| Compound | System | Functional | Remark | Height gained by the departing fragment at t = 20.04 fs [Å] | Height gained by the departing fragment at t = 44.04 fs [Å] | Height gained by the departing fragment at t = 71.04 fs [Å] | Height gained by the departing fragment at t = 104.04 fs [Å] | Height gained by the departing fragment at t = 146.04 fs [Å] | Height gained by the departing fragment at t = 203.04 fs [Å] |
|---|---|---|---|---|---|---|---|---|---|
| rearranged form of bare monoclinic HfO2(001), then modified (O replaced by 2 Br: 2.8 per nm²) | recoil ejection of HfBr2 from the surface, kick along the outward normal to the group HfBr2 as a whole with ligands that it shared with its neighbours, which has 3 Hf-O and 2 Br-Hf bonds to the surface and whose Hf lies 2.47 Å below the highest atom, 1.06 nm² cell at 0 K, one trajectory after a recoil of 11.77 eV, the departing fragment being the kicked atoms with any ligands that hung on them, less any that have broken away | r²SCAN molecular dynamics | may be off, as the trajectory didn't conserve energy well | 0.51 | 1.04 | 1.53 | 2.02 | 2.52 | 3.01 |